First-principles data

Q: What does TM give for KHg4Bi3 in P4/mmm?
A: The calculated band gap is 0.00 eV.